crystal	symmetry	system	theory	result
PbSnTe2	P4/mmm	-1.5% biaxial strain in the (001) plane	DFT (PBEsol)	energy relative to the unstrained structure 6.504 meV/atom; mean biaxial stress (tension positive) -2.238 GPa
AuBe5-type UNi5	-	+3% biaxial strain in the (111) plane	DFT (r2SCAN)	energy relative to the unstrained structure 21.90 meV/atom; mean biaxial stress (tension positive) 8.994 GPa
TiPt2Al4 intermetallic	R-3m	+1.5% biaxial strain in the (11-20) plane	SevenNet-l3i5 (machine-learned potential)	energy relative to the unstrained structure 3.993 meV/atom; mean biaxial stress (tension positive) 2.623 GPa
tantalum phosphide (TaP)	I41md	+1.6% uniaxial strain along [110]	OFR2	energy relative to the unstrained structure 4.672 meV/atom; tension-positive uniaxial stress 6.192 GPa
VNbO5	P4/nmm	-0.75% uniaxial strain along [100]	PET-OMAD-S+D3(BJ) (machine-learned potential)	energy relative to the unstrained structure 0.292 meV/atom; tension-positive uniaxial stress -0.952 GPa
FeIr4 intermetallic	C2/m	-1% biaxial strain in the (001) plane	PET-OMat-S (machine-learned potential)	energy relative to the unstrained structure 5.138 meV/atom; mean biaxial stress (tension positive) -6.335 GPa
Bi2Si3O9	P63/m	-1.5% biaxial strain in the (10-10) plane	SevenNet-l3i5 (machine-learned potential)	energy relative to the unstrained structure 2.305 meV/atom; mean biaxial stress (tension positive) -1.766 GPa
HfZrSTeSe2	Pm	-0.75% biaxial strain in the (100) plane	r2SCAN+D3(BJ)	energy relative to the unstrained structure 1.351 meV/atom; mean biaxial stress (tension positive) -1.008 GPa
3R-MoS2	R3m	+6.75% shear strain between [11-20] and [0001]	PET-OMat-S+D3(BJ) (machine-learned potential)	energy relative to the unstrained structure 3.291 meV/atom; σ_shear 0.881 GPa
YGa3 intermetallic	Pm-3m	-3% biaxial strain in the (001) plane	PET-MAD-S 1.6 (machine-learned potential)	energy relative to the unstrained structure 16.27 meV/atom; mean biaxial stress (tension positive) -4.726 GPa
tin molybdenum sulfide (SnMoS4)	-	two-dimensional crystal, +1.6% biaxial strain in its plane	PET-MAD-S 1.6 (machine-learned potential)	energy relative to the unstrained structure 5.753 meV/atom; average in-plane stress (tensile positive) 1.601 N/m
černýite (Cu2CdSnS4)	-	+0.5% uniaxial strain along [100]	DFT (r2SCAN)	energy relative to the unstrained structure 0.055 meV/atom; tension-positive uniaxial stress 0.206 GPa